DFT results

Crystal; Symmetry; observed; Functional; Remark; Formation energy per atom [eV atom⁻¹]
B2 FeCo; Pm-3m, No. 221; -; DFT (PBEsol); -; -0.04
YF3 (yttrium trifluoride); Fm-3m, No. 225; YF3 (Pnma): formation enthalpy = -1718.8 kJ/mol (298 K); r2SCAN meta-GGA; -; -4.22
Pb2Bi2Te5; P-3m1; formation enthalpy = -225 kJ/mol; DFT-LDA; -; -0.23
CsRbW4S12; F-43m; -; DFT (PBEsol); -; -0.45
CdSnS2 (cadmium tin sulfide); R-3m, No. 166; -; r2SCAN meta-GGA; doubtful: it includes the strain energy of another functional's geometry; -0.55
CaMnF2I2; R-3m, No. 166; -; DFT-LDA; doubtful: it includes the strain energy of another functional's geometry; -1.63
CoNi3Si4 (cobalt nickel silicide); R3, No. 146; -; BLYP; -; -0.16
Nb3SnS8 (niobium tin sulfide); R3m, No. 160; -; TPSS; doubtful: it includes the strain energy of another functional's geometry; -0.69
Pt3TeSSe4; Cm, No. 8; -; PET-OMat-S (machine-learned potential); doubtful: it relaxed to a cell whose proportions differ from the given one's by over 8%; -0.38
Hf-Ir compound HfIr2; Fd-3m, No. 227; -; optB88-vdW; -; -0.67
NbW3S8 (niobium tungsten sulfide); Pmm2, No. 25; -; r2SCAN meta-GGA; doubtful: it includes the strain energy of another functional's geometry; -0.97
ordered Bi2Se1.5Te1.5; Pm, No. 6; -; DFT (PBE); doubtful: it includes the strain energy of another functional's geometry; -0.25